Computed values

At the DFT-r2SCAN level, SrBr2 (Pmn21) shows a net spin moment of 0.00 μB/atom.